Within r²SCAN, Bi3Ti3O11 (Pn-3) is found to have a formation energy of -2.31 eV/atom.
Within GGA-PBEsol, MoN (P-6m2, hexagonal) is found to have a resistivity at 300 K of a square wire 8 nm wide of 20.0 μΩ cm.
The (10-10) surface of YIn7N8 (P3m1) was studied in r2SCAN+rVV10, where its surface energy equals 1.58 J/m2.
Within r²SCAN, Mg8AlO (P-3m1) is found to have a shear modulus of 31 GPa and a Young's modulus of 76 GPa.